Simulation summary

| compound | case | method | remark | result |
|---|---|---|---|---|
| oxygen vacancy in amorphous mixed Ga–Zn oxide, metal ratio Ga:Zn = 1:1 | average over 13 sites, each O site surrounded by 2 Ga + 1 Zn | HSE06 | a learned potential made the glass; not checked against measurements; the RPA puts such levels lower in energy | (2+/0) thermodynamic transition level below the conduction band edge 0.34 eV |
| one Cl atom replacing one O atom in a-InGaZnO$_{4}$ cooled at a rate of 270 K ps⁻¹ | O site with Ga–O = 1.84 Å, Zn–O = 2.05, 2.18 Å and In–O = 2.14 Å before defect formation | DD-PBE0 | a learned potential made the glass; not checked against measurements; one site in one model; one of its charges may have a lower form; includes a lasting rearrangement of the glass | (1+/1-) thermodynamic transition level below the conduction band edge -0.27 eV |
| interstitial H in amorphous In-Sn-Zn oxide (In:Sn:Zn = 3:1:2) | mean over sites | DD-PBE0 | a learned potential made the glass; not checked against measurements; some of its traps are shallow in r2SCAN, and may ionise in a larger cell | (1+/1-) thermodynamic transition level below the conduction band edge -0.62 eV; trap depth below E$_{C}$ of the (+1/-1) level, after any downhill migration hop in each charge state -0.63 eV |
| interstitial H in amorphous In-Ga-Sn-Zn oxide (In:Ga:Sn:Zn = 2:1:1:2) | 145-atom sample no. 6 | HSE06 | a learned potential made the glass; not checked against measurements; the RPA puts such levels lower in energy | energy below the CB edge at which the formation energies of the most stable +1 site and the most stable -1 site cross (hydride only for charge -1) -1.20 eV; (+1/-1) charge transition level below the conduction band minimum, between the most stable site of each charge state -0.92 eV |